Formula	Space group	Case	Functional	Remark	Result
α-Al₂O₃	R3̄c, no. 167	defect pair of Hf substituting for Al and Mg substituting for Al (Hf_Al–Mg_Al), charge state +1, total spin 1/2, approximate point group C1	DD-PBE0 on HSE06 geometries	-	net spin on all the Al atoms -0.02 electrons; net spin on all the Hf atoms 0.00 electrons; net spin on all the Mg atoms 0.01 electrons; net spin on all the O atoms 1.02 electrons
bilayer of WSiGeN4 (N-Si-N-W-N-Ge-N from the bottom) on WSi2N4 in AbBcBbA CaAbAaC stacking	-	sites labeled bottom to top, uppercase for anions and lowercase for cations, strained to the same lattice parameter	LDA	not checked against measurements	valence band maximum relative to the vacuum above -5.798 eV; conduction band minimum relative to the vacuum above -4.092 eV
cleavage of hydrogen from surface-bound CH₃C(CH₃)NH, with CH₃C(CH₃)N and H both staying adsorbed, on NiAl(100) terminated by aluminum	-	-	optB88-vdW//rev-vdW-DF2	the same calculation in rev-vdW-DF2 missed its lab check	activation barrier from the adsorbed reactant 1.51 eV; energy of the transition state relative to the gas-phase reactant -1.06 eV
Si(100)-(2×1), with one F on each dimer atom	-	surface F atom (bonded to Si of the adsorbate; 0.2 Å above the adsorbate-free surface's top heavy atom) beside reacted Si(OEt)4 (split into C6H15FO3Si (with F from the slab, with no bond to the surface) and C2H5O (on Si)), coverage 0.85 per nm²	PBEsol ΔSCF on r2SCAN+rVV10 geometries	its lab check passed, but had no case like this; other products may be lower	core-level F 1s binding energy (from the vacuum level of the adsorbate-free surface, calibrated to one measured line) 691.55 eV
V_O + NH complex near the a-Al₂O₃/a-In₃GaZn₂O₈ interface	-	a-In₃GaZn₂O₈ side of interface 1, d = 0.4 Å	HSE06	one site in one model; the passivant doesn't stay bonded at the defect	net spin moment (charge state +6) 0.00 μB
hydroxylated anatase TiO₂(001) slab with 4.7 terminally bound OH per nm² of surface	-	intact adsorbed BuNH2, adsorption density 0.78 nm⁻²	r2SCAN on r2SCAN+rVV10 geometries	the real surface's full reconstruction is left out; at best metastable, as a reacted form is lower	shift of the vacuum level by the adsorbate (relative to the adsorbate-free surface) -0.64 eV
cubic BN	-	defect pair of Si substituting for B and a N vacancy defect (Si_B–Vac_N), lowest-energy configuration for each charge state	DD-r2SCAN	not checked against measurements	relaxation volume (charge +2, Fermi level at the valence band top) 5.0 Å³; relaxation volume (charge +2, Fermi level at the conduction band bottom) 6.2 Å³; slope of the formation energy with tensile biaxial strain in the (001) plane (charge +2, Fermi level at the valence band top) -201 meV/%; slope of the formation energy with tensile strain under uniaxial stress along [110] (charge +2, Fermi level at the valence band top, minimum over orientations) -151 meV/%; slope of the formation energy with tensile strain under uniaxial stress along [110] (charge +2, Fermi level at the valence band top, maximum over orientations) -53 meV/%
α-Ge	-	defect pair of substitutional Bi and substitutional C (Bi_Ge–C_Ge), at the measured lattice, charge 0, spin 1/2, about C3v symmetry, nucleus: Ge with 4 Ge at 2.43 to 2.45 Å, 6.61 Å from the atom with the most spin, mean of 3 alike	DD-PBE0 on HSE06 geometries	the isotropic part lacks core polarization	isotropic ⁷³Ge hyperfine coupling a -6.35 MHz; axial ⁷³Ge hyperfine coupling b (A∥ = a + 2b) -0.53 MHz
adsorbate-free β-Ga₂O₃(010)	-	reaction Ga* + 3 HCl(g) + DME(g) → Ga vacancy holding 3 H + GaCl3(DME)(g) (DME = 1,2-dimethoxyethane) at a top Ga atom (originally bonded to 3 O), surface area of 1.37 nm² per cell	r2SCAN+rVV10	not checked against measurements; the surface is metastable, as it has a lower form	overall reaction energy per atom removed -5.05 eV
W	Pm3̄n, no. 223	substitutional Pt (Pt_W), lowest-energy inequivalent site	PBEsol on r2SCAN geometries	not checked against measurements	solution energy (against bulk Pt) -0.38 eV
surface reaction MoCl₄* + SiCl₃* → MoCl₃* + SiCl₄* on an Mo/Si-terminated (110) slab of tetragonal MoSi₂	-	-	harmonic transition-state theory on rev-vdW-DF2	this method missed its lab check on barriers	log10 of the forward rate constant in s⁻¹ (200 °C, per site at unit coverages) 2.0; log10 of the forward rate constant in s⁻¹ (300 °C, per site at unit coverages) 4.0; log10 of the forward rate constant in s⁻¹ (400 °C, per site at unit coverages) 5.4; log10 of the backward rate constant in s⁻¹ (300 °C, per site at unit coverages) 10.6
bilayer of H-WSTe (S-W-Te from the bottom) in AbA CbC stacking	-	stacking listed bottom to top, anions in uppercase	optB86b-vdW	not checked against measurements; sensitive to the choice of valence shells	energy relative to AbA BaB stacking 28.31 meV per unit cell; interlayer spacing between the facing atomic planes 3.361 Å